{"compound": "ZrMoSe4", "space_group": "Cm", "system": "sheet, 2 layers", "method": "rVV10", "theoretical Eg (direct) [eV]": 0.329}
{"compound": "cubic Cu12Al3Ge (copper aluminum germanide)", "space_group": "Im-3m", "method": "WC", "remark": "doubtful: it includes the strain energy of another functional's geometry", "enthalpy of mixing ΔH_mix from the Pm-3m end members Cu3Ge and Cu3Al [meV per atom]": 1.233}
{"compound": "trigonal HfTiNbN3 (hafnium titanium niobium nitride)", "space_group": "P3m1", "system": "N-site S (S_{N}) (next to 3 Hf and 3 Nb), substituted fraction x = 1/27", "method": "PBEsol", "remark": "doubtful: the result may have an error that comes from the set-up or the analysis", "average DOS within approximately ±0.4 eV of the Fermi level [states/eV per atom]": 0.403}
{"compound": "cubic Nb-Ni-Ag compound NbNi4Ag", "space_group": "F-43m", "method": "PBEsol", "compression modulus [GPa]": 221}
{"compound": "Pd3AuTe8", "space_group": "C2/m", "method": "r²SCAN", "a-axis length [Å]": 10.46, "b-axis lattice constant [Å]": 8.185, "unit cell dimension c [Å]": 8.877}
{"compound": "Ta2MoZnGa", "space_group": "Pmc21", "method": "SG4", "atomic volume [Å3/atom]": 15.6}
{"compound": "orthorhombic TiPtSi (titanium platinum silicide)", "space_group": "Pnma", "system": "neutral antisite Si on the Pt sublattice (Si_{Pt}), vs. pure elements, 24 atoms/cell", "method": "HSE06", "remark": "doubtful: it includes the strain energy of another functional's geometry", "energy of formation [eV]": 2.76}
{"compound": "rhombohedral zinc selenide(11-20) surface", "space_group": "R3m", "system": "9.9-Å-thick slab", "method": "PBEsol", "VBM depth below vacuum [eV]": 5.74, "lab value": "ZnSe (phase not stated): ionisation energy = 6.82 eV (photothreshold)"}